With r2SCAN meta-GGA, we obtain for hexagonal Nb4CP3 in P63/mmc a theoretical density of 6.67 g/cm^3, a cohesive energy (E_coh) of 6.45 eV per atom and a DOS at E_F of 0.24 per eV per atom.
With r2SCAN+U, we obtain for tetragonal TiMnO2F2 in I41md a mean atomic volume of 11.6 Å3/atom.
Calculations on AuPH in C2/c with r2SCAN meta-GGA yield a magnetic moment of 0.00 μB per atom.
With r2SCAN meta-GGA, we obtain for CrWN2 in Cmcm a mean atomic volume of 10.2 Å3/atom.
With r2SCAN meta-GGA, we obtain for tetragonal TaGdGe in P4/nmm a K_0 of 108 GPa.
With DFT (PBE), we obtain for monoclinic MoMg2O5 in C2/c a computed band-gap energy of 3.93 eV.
Calculations on monoclinic Ta2KCsSe6 in Cm (start: HSE06) with G0W0 from HSE06 yield a minimum direct G0W0 band gap (HSE06 starting point) of 0.80 eV and a minimum direct gap minus fundamental gap (G0W0 on HSE06) of 0.00 eV.
Calculations on tetragonal Tl4Co4La in I4/m with DFT (PBEsol) (remark: the magnetic order is undecided) yield a magnetic moment of 0.00 μB per atom.